| formula | symmetry | theory | mean distance d_avg of the 7 nearest atoms from the Sc site [Å] |
|---|---|---|---|
| ScTaO4 | P21/c | PBE | 2.297 |